Relaxed structures from a DFT study of CH3CH2I adsorbed on Mo(110) precovered with 5.3 Br per nm²

They can include metastable forms and reference structures, such as a clean host or a free molecule. Learned potentials proposed many of the starting structures, and made any amorphous part.

A slab (Br6C2H5IMo64), relaxed in rev-vdW-DF2 with the first 32 atoms held:
78
Lattice="10.9074 0 0 -3.6358 10.2836 0 0 0 25" pbc="T T F"
Mo 0 0 6
Mo 2.727 0 6
Mo 5.454 0 6
Mo 8.181 0 6
Mo -0.909 2.571 6
Mo 1.818 2.571 6
Mo 4.545 2.571 6
Mo 7.272 2.571 6
Mo -1.818 5.142 6
Mo 0.909 5.142 6
Mo 3.636 5.142 6
Mo 6.363 5.142 6
Mo -2.727 7.713 6
Mo 0 7.713 6
Mo 2.727 7.713 6
Mo 5.454 7.713 6
Mo 0.909 1.285 8.226
Mo 3.636 1.285 8.226
Mo 6.363 1.285 8.226
Mo 9.089 1.285 8.226
Mo 0 3.856 8.226
Mo 2.727 3.856 8.226
Mo 5.454 3.856 8.226
Mo 8.181 3.856 8.226
Mo -0.909 6.427 8.226
Mo 1.818 6.427 8.226
Mo 4.545 6.427 8.226
Mo 7.272 6.427 8.226
Mo -1.818 8.998 8.226
Mo 0.909 8.998 8.226
Mo 3.636 8.998 8.226
Mo 6.363 8.998 8.226
Mo 8.18 0.012 10.444
Mo 7.26 2.563 10.439
Mo 0.884 5.148 10.427
Mo 6.38 5.133 10.42
Mo 0.002 7.736 10.442
Mo 2.73 0 10.465
Mo 5.44 0.002 10.46
Mo -0.898 2.579 10.485
Mo 1.815 2.576 10.492
Mo 4.55 2.575 10.464
Mo -1.814 5.137 10.46
Mo 3.635 5.141 10.479
Mo 2.722 7.715 10.451
Mo 5.465 7.7 10.479
Mo 8.18 7.705 10.485
Mo 7.275 10.269 10.464
Mo 0.912 1.257 12.613
Mo 6.379 1.268 12.606
Mo 9.073 1.255 12.643
Mo 5.485 3.833 12.646
Mo 2.629 3.923 12.573
Mo 8.114 3.899 12.563
Mo -0.81 6.386 12.557
Mo 4.641 6.368 12.59
Mo 1.801 6.465 12.64
Mo 3.608 8.945 12.619
Mo 0.912 9.005 12.579
Mo 6.297 9.051 12.596
Mo 3.657 1.301 12.709
Mo 7.258 6.459 12.7
Mo -1.84 9.017 12.714
Mo -0.001 3.818 12.783
Br 3.962 3.23 14.744
Br -1.635 5.075 14.713
Br 3.325 7.228 14.733
Br 7.384 8.199 14.802
Br -0.168 9.802 14.805
Br 0.429 2.229 14.976
I 7.629 0.836 15.089
H 6.934 3.385 15.825
C 7.329 2.619 16.502
H 8.355 2.851 16.811
H 5.42 1.897 17.239
C 6.403 2.213 17.618
H 6.819 1.396 18.225
H 6.235 3.072 18.29

A slab (Br6C2H5IMo64), relaxed in rev-vdW-DF2 with the first 32 atoms held:
78
Lattice="10.9074 0 0 -3.6358 10.2836 0 0 0 25" pbc="T T F"
Mo 0 0 6
Mo 2.727 0 6
Mo 5.454 0 6
Mo 8.181 0 6
Mo -0.909 2.571 6
Mo 1.818 2.571 6
Mo 4.545 2.571 6
Mo 7.272 2.571 6
Mo -1.818 5.142 6
Mo 0.909 5.142 6
Mo 3.636 5.142 6
Mo 6.363 5.142 6
Mo -2.727 7.713 6
Mo 0 7.713 6
Mo 2.727 7.713 6
Mo 5.454 7.713 6
Mo 0.909 1.285 8.226
Mo 3.636 1.285 8.226
Mo 6.363 1.285 8.226
Mo 9.089 1.285 8.226
Mo 0 3.856 8.226
Mo 2.727 3.856 8.226
Mo 5.454 3.856 8.226
Mo 8.181 3.856 8.226
Mo -0.909 6.427 8.226
Mo 1.818 6.427 8.226
Mo 4.545 6.427 8.226
Mo 7.272 6.427 8.226
Mo -1.818 8.998 8.226
Mo 0.909 8.998 8.226
Mo 3.636 8.998 8.226
Mo 6.363 8.998 8.226
Mo 2.732 0.011 10.444
Mo 1.827 2.583 10.443
Mo 0.9 5.13 10.445
Mo -0.004 7.701 10.447
Mo 8.186 0.028 10.46
Mo 10.904 0.005 10.456
Mo 4.544 2.556 10.462
Mo 7.28 2.566 10.478
Mo 9.988 2.559 10.469
Mo 6.351 5.149 10.477
Mo -1.817 5.157 10.464
Mo 3.641 5.155 10.478
Mo -2.722 7.717 10.46
Mo 2.732 7.71 10.451
Mo 5.45 7.688 10.462
Mo 1.815 10.279 10.458
Mo 0.934 1.214 12.585
Mo 3.554 1.332 12.636
Mo 2.753 3.81 12.639
Mo 8.233 3.821 12.596
Mo -0.018 3.881 12.628
Mo 5.397 3.895 12.603
Mo -0.834 6.384 12.634
Mo 1.799 6.507 12.593
Mo -1.804 8.95 12.597
Mo 0.898 9.045 12.594
Mo 3.657 8.979 12.574
Mo 6.341 9.023 12.577
Mo 6.38 1.27 12.691
Mo 9.088 1.277 12.724
Mo 4.55 6.442 12.724
Mo 7.258 6.444 12.699
Br 10.558 0.224 14.755
Br 4.687 0.37 14.776
Br 7.785 2.35 14.805
Br 5.844 5.365 14.807
Br -1.963 7.336 14.777
Br 3.087 7.533 14.753
I 1.363 4.249 15.069
H 1.993 1.674 15.78
C 1.901 2.517 16.474
H 4.002 3.042 16.483
H 1.015 2.421 17.112
C 3.175 2.878 17.191
H 3.063 3.781 17.81
H 3.475 2.052 17.859

A slab (Br6C2H5IMo64), relaxed in rev-vdW-DF2 with the first 32 atoms held:
78
Lattice="10.9074 0 0 -3.6358 10.2836 0 0 0 25" pbc="T T F"
Mo 0 0 6
Mo 2.727 0 6
Mo 5.454 0 6
Mo 8.181 0 6
Mo -0.909 2.571 6
Mo 1.818 2.571 6
Mo 4.545 2.571 6
Mo 7.272 2.571 6
Mo -1.818 5.142 6
Mo 0.909 5.142 6
Mo 3.636 5.142 6
Mo 6.363 5.142 6
Mo -2.727 7.713 6
Mo 0 7.713 6
Mo 2.727 7.713 6
Mo 5.454 7.713 6
Mo 0.909 1.285 8.226
Mo 3.636 1.285 8.226
Mo 6.363 1.285 8.226
Mo 9.089 1.285 8.226
Mo 0 3.856 8.226
Mo 2.727 3.856 8.226
Mo 5.454 3.856 8.226
Mo 8.181 3.856 8.226
Mo -0.909 6.427 8.226
Mo 1.818 6.427 8.226
Mo 4.545 6.427 8.226
Mo 7.272 6.427 8.226
Mo -1.818 8.998 8.226
Mo 0.909 8.998 8.226
Mo 3.636 8.998 8.226
Mo 6.363 8.998 8.226
Mo 5.463 0.003 10.435
Mo 7.265 2.574 10.424
Mo 0.891 5.139 10.447
Mo -2.709 7.715 10.448
Mo 2.722 0.011 10.482
Mo 8.172 0.016 10.465
Mo 1.822 2.572 10.457
Mo 4.549 2.552 10.462
Mo 10.001 2.56 10.481
Mo 6.358 5.147 10.471
Mo 9.087 5.137 10.47
Mo 3.64 5.154 10.464
Mo 0.005 7.719 10.465
Mo 2.734 7.706 10.476
Mo 5.449 7.698 10.464
Mo 7.264 10.279 10.454
Mo 3.689 1.234 12.602
Mo 9.014 1.343 12.597
Mo 0.039 3.861 12.598
Mo 2.676 3.857 12.613
Mo 5.515 3.864 12.563
Mo 8.234 3.856 12.632
Mo 1.868 6.378 12.607
Mo 7.218 6.483 12.6
Mo -1.86 9.002 12.607
Mo 0.853 8.995 12.623
Mo 3.588 8.971 12.568
Mo 6.412 8.994 12.618
Mo 0.909 1.275 12.71
Mo 6.364 1.292 12.702
Mo -0.9 6.435 12.708
Mo 4.547 6.42 12.742
Br 2.482 2.236 14.746
Br 10.156 0.347 14.756
Br -1.173 4.613 14.794
Br 6.017 5.364 14.77
Br 3.1 7.409 14.78
Br -0.617 8.275 14.793
I 6.065 0.946 15.424
H 8.223 2.471 15.937
C 7.435 2.22 16.655
H 6.828 3.103 16.886
H 8.476 0.558 17.582
C 7.915 1.459 17.866
H 7.085 1.16 18.522
H 8.589 2.103 18.455

A slab (Br6C2H5IMo64), relaxed in rev-vdW-DF2 with the first 32 atoms held:
78
Lattice="10.9074 0 0 -3.6358 10.2836 0 0 0 25" pbc="T T F"
Mo 0 0 6
Mo 2.727 0 6
Mo 5.454 0 6
Mo 8.181 0 6
Mo -0.909 2.571 6
Mo 1.818 2.571 6
Mo 4.545 2.571 6
Mo 7.272 2.571 6
Mo -1.818 5.142 6
Mo 0.909 5.142 6
Mo 3.636 5.142 6
Mo 6.363 5.142 6
Mo -2.727 7.713 6
Mo 0 7.713 6
Mo 2.727 7.713 6
Mo 5.454 7.713 6
Mo 0.909 1.285 8.226
Mo 3.636 1.285 8.226
Mo 6.363 1.285 8.226
Mo 9.089 1.285 8.226
Mo 0 3.856 8.226
Mo 2.727 3.856 8.226
Mo 5.454 3.856 8.226
Mo 8.181 3.856 8.226
Mo -0.909 6.427 8.226
Mo 1.818 6.427 8.226
Mo 4.545 6.427 8.226
Mo 7.272 6.427 8.226
Mo -1.818 8.998 8.226
Mo 0.909 8.998 8.226
Mo 3.636 8.998 8.226
Mo 6.363 8.998 8.226
Mo 0.009 0.007 10.448
Mo 2.735 0.012 10.445
Mo 1.81 10.271 10.443
Mo 4.537 10.275 10.445
Mo 1.805 2.565 10.464
Mo 4.552 2.585 10.471
Mo 7.266 2.572 10.455
Mo 9.997 2.565 10.46
Mo 3.643 5.135 10.478
Mo 6.338 5.128 10.46
Mo -1.794 5.155 10.46
Mo 0.899 5.15 10.477
Mo -2.723 7.71 10.45
Mo -0.01 7.704 10.478
Mo 2.741 7.718 10.461
Mo 5.456 7.717 10.459
Mo 0.974 1.229 12.633
Mo 3.606 1.291 12.631
Mo 6.438 1.288 12.584
Mo 9.14 1.289 12.598
Mo 2.779 3.818 12.597
Mo 8.154 3.87 12.572
Mo 7.295 6.414 12.572
Mo 1.764 6.466 12.601
Mo -1.9 8.988 12.591
Mo 0.964 8.989 12.639
Mo 6.313 8.993 12.599
Mo 3.565 9.06 12.636
Mo -0.02 3.863 12.7
Mo 5.462 3.861 12.724
Mo -0.921 6.419 12.723
Mo 4.565 6.416 12.693
Br 6.968 2.838 14.749
Br -0.294 1.976 14.78
Br 4.019 4.724 14.808
Br 0.526 5.56 14.804
Br -2.445 7.432 14.751
Br 4.83 8.311 14.78
I 0.078 10.132 15.071
H 6.317 0.268 15.846
C 5.477 0.07 16.52
H 1.905 9.339 16.933
H 5.032 2.126 17.047
C 5.182 1.149 17.528
H 4.292 0.918 18.131
H 6.034 1.252 18.223

A slab (Br6C2H5IMo64), relaxed in rev-vdW-DF2 with the first 32 atoms held:
78
Lattice="10.9074 0 0 -3.6358 10.2836 0 0 0 25" pbc="T T F"
Mo 0 0 6
Mo 2.727 0 6
Mo 5.454 0 6
Mo 8.181 0 6
Mo -0.909 2.571 6
Mo 1.818 2.571 6
Mo 4.545 2.571 6
Mo 7.272 2.571 6
Mo -1.818 5.142 6
Mo 0.909 5.142 6
Mo 3.636 5.142 6
Mo 6.363 5.142 6
Mo -2.727 7.713 6
Mo 0 7.713 6
Mo 2.727 7.713 6
Mo 5.454 7.713 6
Mo 0.909 1.285 8.226
Mo 3.636 1.285 8.226
Mo 6.363 1.285 8.226
Mo 9.089 1.285 8.226
Mo 0 3.856 8.226
Mo 2.727 3.856 8.226
Mo 5.454 3.856 8.226
Mo 8.181 3.856 8.226
Mo -0.909 6.427 8.226
Mo 1.818 6.427 8.226
Mo 4.545 6.427 8.226
Mo 7.272 6.427 8.226
Mo -1.818 8.998 8.226
Mo 0.909 8.998 8.226
Mo 3.636 8.998 8.226
Mo 6.363 8.998 8.226
Mo 6.373 5.136 10.412
Mo -0.896 10.271 10.449
Mo 5.441 0.001 10.456
Mo 8.171 0.017 10.451
Mo -0.896 2.56 10.476
Mo 1.819 2.574 10.476
Mo 4.545 2.575 10.46
Mo 7.283 2.569 10.471
Mo 9.091 5.126 10.471
Mo 0.891 5.154 10.456
Mo 3.627 5.151 10.48
Mo -0.001 7.709 10.476
Mo 2.732 7.715 10.451
Mo 5.457 7.71 10.476
Mo 8.171 7.708 10.455
Mo 7.266 10.28 10.485
Mo 0.973 1.248 12.562
Mo 6.381 1.28 12.589
Mo 5.456 3.839 12.647
Mo 2.665 3.898 12.574
Mo 8.121 3.898 12.557
Mo -0.944 6.439 12.565
Mo 4.625 6.364 12.569
Mo 0.934 8.993 12.56
Mo 3.609 8.962 12.633
Mo 6.293 9.058 12.58
Mo 3.645 1.297 12.719
Mo -0.002 3.845 12.741
Mo 1.826 6.429 12.739
Mo 7.301 6.425 12.661
Mo -1.827 8.99 12.731
Mo 9.087 1.293 12.77
Br 0.037 2.044 14.829
Br 3.921 3.195 14.778
Br 0.152 5.707 14.803
Br 3.499 7.298 14.764
Br 7.408 8.083 14.771
Br -0.175 9.771 14.79
I 7.441 1.016 15.142
H 7.033 3.68 15.512
C 7.458 3.001 16.266
H 8.532 3.182 16.393
H 5.622 2.648 17.37
C 6.676 2.903 17.549
H 6.697 3.878 18.065
H 7.104 2.159 18.236
